According to r2SCAN+SOC, a neutral C vacancy (site 2 of 2) in Hf7C3 (space group R-3m) (30-atom cell) has a density of states within about 0.4 eV of the Fermi level of 0.605 states/eV per atom.
At the GFN1-xTB (tight binding) level, F_S (site 7 of 7) in W3ReS7Se (space group P3m1) (1/21 substitution) shows a density of states within about 0.4 eV of the Fermi level of 0.370 states/eV per atom.
At the r2SCAN+SOC level, neutral H_i in NbRhPtZn (space group I-4m2) (supercell size: 32 atoms) shows a density of states within about 0.4 eV of the Fermi level of 0.474 states/eV per atom.
At the DFT (r2SCAN) level, Co2Zn2SnSi (space group Amm2) shows a density of states within about 0.4 eV of the Fermi level of 0.563 states/eV per atom.
According to DFT (r2SCAN), neutral v_Sn (site 2 of 2) in SnSi5 (space group P3m1) (supercell size: 36 atoms) (remark: doubtful: a label or description may not fit the structure that was computed) has a density of states within about 0.4 eV of the Fermi level of 0.149 states/eV per atom.
At the DFT (r2SCAN) level, ordered Ta0.5Nb0.5W (space group P4mm) shows a density of states within about 0.4 eV of the Fermi level of 0.684 states/eV per atom and an energy of mixing from NbW and TaW in the P4/nmm structure of 0.334 meV/atom.
At the r2SCAN+SOC level, Pt4AuZn10 (space group C2/m) shows a density of states within about 0.4 eV of the Fermi level of 0.304 states/eV per atom.
At the optB88-vdW level, neutral P_Ca in CaRh4P3 (space group P4/mmm) (supercell size: 32 atoms) shows a density of states within about 0.4 eV of the Fermi level of 0.394 states/eV per atom.
According to DFT-PBEsol, neutral Ti_W (site 1 of 3) in TiTa6W5 (space group Immm) (supercell size: 24 atoms) has a density of states within about 0.4 eV of the Fermi level of 0.972 states/eV per atom.
At the MS1 level, Sn_Sb in Sc3Sb2Te (space group C2/m) (1/10 substitution) shows a density of states within about 0.4 eV of the Fermi level of 0.339 states/eV per atom.
At the optB88-vdW level, Zr_Sc (8-fold site) in Sc5Ge3 (space group P63/mcm) (1/20 substitution) shows a density of states within about 0.4 eV of the Fermi level of 0.708 states/eV per atom.
At the rVV10 level, HfZr2VTe8 (space group P2/m) shows a density of states within about 0.4 eV of the Fermi level of 0.478 states/eV per atom, a spin polarisation near the Fermi level of 43.59 % and a largest spin moment on one atom of 1.692 μB.
At the r2SCAN+rVV10+SOC level, Sn_Ga in Ti4GaGeN2 (space group P-6m2) (1/4 substitution) shows a density of states within about 0.4 eV of the Fermi level of 0.480 states/eV per atom.
At the DFT-PBEsol level, Li_Cu in L12 AuCu3 (space group Pm-3m) (1/24 substitution) shows a density of states within about 0.4 eV of the Fermi level of 0.295 states/eV per atom.
At the DFT-PBEsol level, Ra_Cs in CsZn4As3 (space group P4/mmm) (1/4 substitution) shows a density of states within about 0.4 eV of the Fermi level of 0.098 states/eV per atom.
According to DFT (r2SCAN), TiVRu4Ni2 (space group Cmmm) has a density of states within about 0.4 eV of the Fermi level of 0.845 states/eV per atom and an energy of mixing from VRu2Ni and TiRu2Ni in the P4/mmm structure of -3.179 meV/atom.